compound	case	method	remark	ΔE_rxn for passivation at E_F = (E_C + E_V)/2 of Al0.25Ga0.75N (molecular F2 reservoir, negative = exothermic) [eV]	reaction energy for defect + HF → passivated defect + 1/2 H2 (negative if exothermic), Fermi level at midgap of Al0.25Ga0.75N [eV]
interfacial N dangling bond backed by three Ga, with F added, in Si3N4 on the polar faces of Al0.25Ga0.75N	1.0 Å inside Al0.25Ga0.75N from interface 2, Si3N4/Al0.25Ga0.75N on the (000-1) N face	HSE06	one site in one model; the site was built around H, so may be tight; a lower structure may be missing; the passivant doesn't stay bonded at the defect; the defect moves or rebonds away from this site; its depth differs with its charge; not checked against measurements	-1.60	1.30